Computed values

| Crystal | Case | Method | Energy difference E(S = 1/2) minus E(S = 3/2) [kJ/mol] |
|---|---|---|---|
| gaseous V(C11H21Si2)2 (C11H21Si2 has SMILES C[Si](C)(C)c1cc[c-]([Si](C)(C)C)c1) | from the C2/c structure with 2 formula units per primitive unit cell | r2SCAN on an unrelaxed geometry taken from a crystal | 63 |